Calculated properties

Within HSE06, with r2SCAN's spin-orbit correction, CsSrBr3 (Pnma) is found to have a calculated band gap in the photodiode of 5.65 eV.